formula & space group & case & functional & remark & formation energy E_f [eV] \\
\hline
Ta8Pt & I4/mmm & neutral hydrogen in an interstitial position, 27-atom supercell, Ta-rich conditions & rev-vdW-DF2 & doubtful: it includes the strain energy of another functional's geometry & -0.2 \\